Simulation summary

## BaHfN2 [P4/nmm, no. 129]
r²SCAN results
energy of the cheapest swap of two unlike atoms: 3.20 eV

## Mg2TeO5 [C2/c, no. 15]
G0W0 with the Bethe-Salpeter equation (from r²SCAN) results
remark: estimated for the indirect exciton, with the direct one at 4.94 eV
calculated optical gap by G0W0 and the Bethe-Salpeter equation: 4.80 eV

## Mg2TiO2(BO3) [Pbam]
r²SCAN+U results
volume: 9.8 Å³ per atom

## elpasolite Cs2AgBiCl6, (1 0 0) facet
r²SCAN+rVV10 results
surface energy: 0.32 J/m²